| crystal | symmetry | system | theory | remark | result |
|---|---|---|---|---|---|
| polar orthorhombic (Pca21) HfO2 with Ti on 6.25% of the cation sites | - | (001) film at -2% biaxial strain, one quasi-random Hf30Ti2O64 cell, lowest unconstrained path found for polarization reversal in 32 formula units | HSE06 on r2SCAN+rVV10 geometries | not checked against measurements; the path passes a structure below both polar states | energy barrier for polarization reversal 33.9 meV per formula unit |
| β-Ga2O3 | C2/m | interstitial C, charge +4, Cs symmetry, local vibrational mode: the 3rd highest of 4 found about its light atoms, mostly of atoms other than the defect's C | r2SCAN | its lab check passed, but had no case like this; further local modes may be missing | wave number within the harmonic approximation 1052 1/cm |
| amorphous In-Zn oxide (In:Zn = 1:3) | - | Zn atom (with a share of the trapped electrons; neighbours O at 1.90, 1.94 and 1.99 Å; nearest metal In at 2.66 Å; 2.36 Å from the defect) at interstitial H (charge -1; as a hydroxyl; nearest metals Zn at 2.4 Å, Zn at 2.4 Å, In at 2.5 Å, In at 2.6 Å and Zn at 3.4 Å) | HSE06 on r2SCAN geometries | such values missed their lab check; a learned potential made the glass; it may ionize in a larger cell; metals trap two of the electrons, and in HSE06 such forms are almost never as stable as charge +1 | zinc-67 quadrupolar coupling C_Q 35.3 MHz; EFG asymmetry parameter η 0.18 |
| amorphous In-Ga-O with In:Ga = 3:1 | - | Ga atom (bonded to 4 O; 3.70 Å from the defect) at interstitial H (charge -1; as a hydroxyl; nearest metals In at 2.6 Å, In at 2.8 Å, In at 2.8 Å, In at 2.9 Å and Ga at 3.0 Å) | HSE06 on r2SCAN geometries | such values missed their lab check; a learned potential made the glass; the structure isn't a minimum in HSE06; it may ionize in a larger cell; metals trap two of the electrons, and in HSE06 such forms are almost never as stable as charge +1; includes a lasting rearrangement of the glass | ⁷¹Ga quadrupole coupling constant (C_Q) 14.6 MHz |
| adsorbate-free Mo (110) facet | - | C atom (bonded to 3 H and N; 5.1 Å above the adsorbate-free surface's top heavy atom; one of 4 alike) of intact adsorbed Sn(NMe2)4, θ = 0.89 nm⁻² | r2SCAN ΔSCF on r2SCAN+rVV10 geometries | its lab check passed, but had no case like this; at best metastable, as a reacted form is lower; the hole is probably overscreened in this small cell; a charge-transfer final state, so the main line may lie higher | binding energy of the C 1s photoemission line (zero at the Fermi level, calibrated using one measured line) 285.64 eV |
| gas-phase reaction ZrCl3(OPh) → ZrCl3 + OPh | - | - | a collision-limit estimate on CCSD(T)//PBE0-D3(BJ) | not checked against measurements | log10 of an upper bound on the high-pressure rate constant in s⁻¹ at 200 °C -27.5; log10 of an upper bound on the high-pressure rate constant in s⁻¹ at 300 °C -19.5; log10 of an upper bound on the high-pressure rate constant in s⁻¹ at 400 °C -13.9 |
| SiF₂ adsorbed on the Si/Ti-terminated Ti₅Si₃(0001) surface | - | - | rev-vdW-DF2 | this method missed its lab check; the program warned about an electronic state | adsorbate binding energy (negative = attractive) -2.69 eV; E_f [HF(g)/SiH₄(g)/H₂(g) reference] -3.79 eV |
| (1 1 2̄ 10) symmetric tilt boundary about the [11̄00] axis in hexagonal close-packed Ru | - | - | r2SCAN | - | radius of the largest sphere that contains no nucleus 2.21 Å |
| H_i in a-In-Ga-Zn-O (In:Ga:Zn = 10:1:1) | - | averaged over sites | HISS | a learned potential made the glass; not checked against measurements | lowest single-step proton hopping barrier between O atoms, charge state +1 0.79 eV |
| periclase (MgO) | - | scandium replacing magnesium, lowest-energy structure taken separately for each charge | DD-r2SCAN | not checked against measurements | relaxation volume at charge +1, Fermi level at the top of the valence band 4.7 Å3; relaxation volume ΔV_rel of the +1 charge state, Fermi energy at the conduction band edge 15.0 Å3; dΔE_f/dε for (001) in-plane biaxial strain (positive in tension), q = +1, ε_F = 0 at the VBM -74 meV/%; first derivative of the defect formation energy with respect to tensile strain, [110] uniaxial stress, q = +1, Fermi level pinned at the top of the valence band -35 meV/% |
| P-4m2 Si₃Ge with 2.08% of the Si atoms replaced by P (7.5×10²⁰ cm⁻³) | - | ordered alloy, periodic array of neutral dopants, site beside 4 Si, at the undoped r2SCAN lattice, site symmetry -42m, no spin-orbit coupling | TASK on r2SCAN geometries | not checked against measurements; another form is close in energy, and other methods may prefer it | energy of the conduction valley at 0.33 of the way from Γ to Z relative to the band edge (undoped host) 0.254 eV; change on doping in the energy of the conduction valley at 0.33 of the way from Γ to Z relative to the band edge -0.024 eV |
| polar Pca2₁ HfO₂ containing Cd on 3.12% of cation sites together with compensating O-site vacancies on 1.56% of O sites | - | fully relaxed, one Hf₃₁CdO₆₃ SQS, lowest unconstrained polarization switching pathway found for 32 f.u. | LDA | not checked against measurements | energy barrier for polarization reversal 53.1 meV per formula unit |
| diamond (C) | - | migration of the zirconium interstitial, path: the lowest for long-range travel, charge 0 | PBEsol | depends on the cell's size | migration energy ΔE_m 2.92 eV |
| low-density a-InGaZnO₄ (ρ = 4.75 g/cm³) | - | O atom (neighbours Zn at 2.03 Å (which has 5 O), In at 2.04 Å (4 O), In at 2.13 Å (5 O); 2.52 Å from the defect) at an O vacancy (charge +2; the missing O was bonded to 3 In; nearest metals In at 2.2 Å, In at 2.3 Å, In at 2.6 Å, Ga at 3.3 Å and Zn at 3.7 Å) | r2SCAN | not checked against measurements; a learned potential made the glass; includes a lasting rearrangement of the glass; without the cell's charged background, about 0.2 eV higher per unit of positive charge; with the core hole its sign may differ | initial-state O 1s core-level shift (CLS) from the mean O binding energy in the defect-free film 0.57 eV; change in the atom's initial-state O 1s binding energy on introducing the defect 0.90 eV |
| W4/Ti(0001) | - | minimum-energy configuration found, non-reacted with the surface | r2SCAN+rVV10 | this method missed its lab check; rests on an intact structure that is metastable against reacting with the surface; the slab's magnetism may be an artefact | adatom detachment energy (one atom, final state an isolated adatom) 1.54 eV |
| an O vacancy near the interface of amorphous HfO2 on amorphous InGa3Zn2O8 | - | 0.2 Å into the amorphous HfO2 from interface 1 | HSE06 | one site in one model; shallow levels aren't counted; includes a wider rearrangement of the stack; a lower structure may be missing | only stable charge state within the gap of amorphous InGa₃Zn₂O₈ 2 e |